non-crystalline InGaZnO4 formed by cooling at 3 kelvin per picosecond, O atom (bonded to 1 In and 2 Ga; 2.89 Å from the defect) at an O vacancy holding one H (charge -1; as H on metal; the missing O was bonded to 1 In, 1 Ga and 1 Zn; nearest metals Zn at 1.7 Å, In at 2.0 Å, Ga at 2.6 Å, Ga at 3.4 Å and Ga at 3.6 Å)
functional: LAK on r2SCAN geometries
remark: such values missed their lab check; a learned potential made the glass; metals trap two of the electrons, and in HSE06 such forms are almost never as stable as charge +1
nuclear quadrupole coupling constant C_Q of ¹⁷O: 5.60 MHz

elemental ruthenium (Ru) in P6_3/mmc, hexagonal, cleavage along a (0001) plane doped with As at Ru sites, As at the cleaved surface after relaxation, As areal density 3.95 nm⁻², i.e. 1 per 4 in-plane primitive cells, uncharged cell, interlayer spacing 2.13 Å at the cut
functional: r²SCAN
remark: r2SCAN probably overstates the clean faces' magnetism
work function Φ (of the face with As): 4.54 eV

gaseous MoCl2, name: molybdenum dichloride
functional: binary-encounter-Bethe (BEB) theory on Hartree-Fock orbitals with an ωB97M-V threshold
remark: not checked against measurements
total electron impact ionisation cross-section at 10 eV: 0.0806 Å²

4H-SiC in P63mc, Nb on Si's site, 4H polytype, charge 0, spin 1/2, on the quasi-cubic site of Si, about C1 symmetry, nucleus: Si with 4 C at 1.85 to 1.89 Å, 3.11 Å from the atom with the most spin
functional: PBEsol on HSE06 geometries
remark: not fully relaxed
Voronoi spin population of the atom: 0.015 electrons

the reaction Mo(NH3)(CO)4* → Mo(NH2)(CO)4* + H* on Mo/N-terminated β-Mo2N(001)
functional: harmonic transition-state theory on RPBE//rev-vdW-DF2
remark: a ligand is bound by another atom than usual
log10 of the reverse rate coefficient in s⁻¹ per surface site at 300 °C, for unit coverages of the reacting species: -0.7

α-cristobalite SiO2(101) with 4.9 NH2 per nm², etch step (*O)2Si(OH)2 + H2O(g) + H2O(g) → (*O)Si(OH)3 + *OH + H2O(g) (H2O breaking the Si-O back bond, with a second H2O as the proton's relay; once the site has reacted with 1 H2O), lateral cell size: 1.63 nm²
functional: r2SCAN+rVV10
remark: not checked against measurements; the surface is metastable, as it has a lower form
pre-reaction coadsorption energy of the two molecules (negative values indicate binding): -1.21 eV
reaction energy from separated reactants to separated products: 0.06 eV
ΔE on going from isolated reactants to isolated products at the preferred site among those tested: -0.31 eV
energy change on forming the adsorbed products from the separated reactants: -0.71 eV

bare (0001)-oriented slab of hexagonal La2O3, Si atom (in SiH3; bonded to 3 H, and to O of the surface) of reacted Si2H6 (split into SiH3 (on O) and SiH3 (on La)), θ = 0.83 nm⁻²
functional: r2SCAN on r2SCAN+rVV10 geometries
remark: other products may be lower
Q_Bader of Si (ground state): 2.77 e

vitreous HfO2, one triplet O2 molecule
functional: PBE0-D3(BJ) on r2SCAN+rVV10 geometries
remark: not checked against measurements; a learned potential made the glass; the search can miss sites where the gas takes an electron or reacts; for the intact gas, which may also react with the glass; may be too low, as a cell with no path isn't counted; in some cells the gas only turns or shifts at the saddle, or the gas is partly an ion, which semilocal DFT favours, or some of the gas's spin passes to the glass, or a lower path may be missing, or the top is approximate, as no saddle converged
median percolation barrier for permeation through 4 glass cells, each measured from the free gas: 4.17 eV
median diffusion barrier over 4 cells (highest point on the lowest-barrier path through the glass, relative to the lowest-energy site): 2.86 eV

OH/H-terminated Ge(100)-(2×1) (one of each per dimer, all OH on one side of the row), etch step (*Ge)2(*GeH)Ge(OH) + HF(g) + HF(g) → (*Ge)2(*GeH)GeF + HF(g) + H2O(g) (HF replacing OH, with a second HF as the proton's relay), reacting Ge with initial Ge–O 1.80 Å and Ge–Ge 2.44, 2.45, 2.52 Å, 1.80 Å bond cleaved, 1.28 nm² supercell
functional: transition-state theory on RPBE//r2SCAN+rVV10
remark: r2SCAN+rVV10 missed its lab check on barriers; the products lie above the transition state
log10 of the forward rate constant (s⁻¹) at 25 °C, starting from the adsorbed reactant: 2.7
log10 of the forward rate constant (s⁻¹) at 250 °C, starting from the adsorbed reactant: 7.2
log10 of the forward rate constant (s⁻¹) at 600 °C, starting from the adsorbed reactant: 9.7

InSb (F-43m) with S replacing 6.25% of the Sb atoms (9.0×10²⁰ cm⁻³), without spin-orbit coupling, r2SCAN+rVV10 cell size and shape kept as before doping, periodically spaced neutral dopants
functional: TASK on r2SCAN geometries
remark: not checked against measurements
rms electron–impurity matrix element times supercell volume at momentum transfer 0.96 Å⁻¹, 0.72 eV from the band edge: 97 eV Å³

N-on-O substitutional defect near the amorphous SiO2/amorphous InGaZnO4 heterointerface, 3.0 Å into the amorphous InGaZnO4 from interface 1, at a site bonded to 1 Ga + 1 In + 2 Zn, Fermi level at the VBM of amorphous InGaZnO4, against N2 molecules and O2 molecules
functional: HISS
remark: one site in one model; not checked against measurements
defect formation energy E_f for q = -1: 7.29 eV

wolfram (W) in Pm-3n, cubic, diffusion of interstitial C
functional: RPBE + harmonic transition-state theory on rescaled r2SCAN geometries and vibrations
remark: the same calculation in r2SCAN missed its lab check on diffusivities
base-10 logarithm of the diffusivity D (m²/s) at 100 °C: -16.8
base-10 logarithm of the diffusivity D (m²/s) at 400 °C: -12.3
base-10 logarithm of the diffusivity D (m²/s) at 800 °C: -10.2
activation energy for diffusion from the Arrhenius slope at 400 °C: 0.76 eV
log₁₀ of the diffusivity prefactor in m²/s at 400 °C: -6.6

MgO in Fm-3m, interstitial Zn, charge +2
functional: PBEsol (partly with r2SCAN force constants) + T-matrix
remark: not checked against measurements; the defect's scattering is probably a little low; a charged defect's resonance can depend on the cell's size
ν_res, lowest resonant scattering frequency of phonons, sharp or broad, from phase shifts: 2.5 THz

amorphous oxide with a metal composition of In:Ga:Zn = 10:1:1, O atom (of a hydroxyl; neighbours In at 2.23 Å (which has 6 O), In at 2.26 Å (6 O), In at 2.48 Å (6 O); H at 0.977 Å; 0.98 Å from the defect) at interstitial H (charge -1; as a hydroxyl; nearest metals In at 2.4 Å, In at 2.7 Å, In at 2.8 Å, Ga at 2.9 Å and In at 3.4 Å)
functional: r2SCAN ΔSCF
remark: a learned potential made the glass; the structure isn't a minimum in HSE06; it may ionize in a larger cell; metals trap two of the electrons, and in HSE06 such forms are almost never as stable as charge +1; includes a lasting rearrangement of the glass; without the cell's charged background, about 0.2 eV higher per unit of positive charge
O 1s core-level shift (CLS) from the mean O binding energy in the pristine film: 1.54 eV

TaN(100) (cubic, clean, distorted), O atom (bonded to 2 O) of intact adsorbed O3, θ = 0.65 nm⁻²
functional: RPBE ΔSCF on r2SCAN+rVV10 geometries
remark: not checked against measurements; the thin slab distorts; the surface is metastable, as it has a lower form; the slab is probably too thin, so it may be 0.4 eV off; at best metastable, as a reacted form is lower
core-level O 1s binding-energy shift (relative to O bonded to 2 O in gaseous O3, after adding the adsorbate-free surface's work function): -11.45 eV

monoclinic ZrO2 in P21/c, Al on Zr's site next to F on O's site, charge +1, spin 1/2, on the O site with 3 Zr at a mean 2.09 Å, about C1 symmetry, nucleus: O with 3 Zr at 2.05 to 2.17 Å, 2.74 Å from the atom with the most spin
functional: r2SCAN on HSE06 geometries
remark: a lower, rearranged state exists
e²qQ/h for ¹⁷O: -0.68 MHz
Voronoi spin population of the atom: 0.061 electrons